[HLE17] TaSn3Se8 [P-3m1, no. 164], neutral Se on the Sn site (site 2 of 2), 36-atom supercell: electronic DOS in a window of about ±0.4 eV centered on the Fermi energy = 0.238 states/eV per atom